Computed values

* 2H-SnS2 (P-3m1), -0.5% biaxial strain in the (0001) plane: PBE+D3(BJ) volume 22 Å³/atom
* orthorhombic ordered Zr0.25Hf0.75O2 (No. 71): r2SCAN meta-GGA density 8.343 g/cm³, mean distance to the nearest neighbour 2.081 Å, lattice constant a 6.440 Å, lattice constant b 6.826 Å, lattice constant c 6.834 Å, mean distance from the Hf site to its 6 nearest neighbours 2.082 Å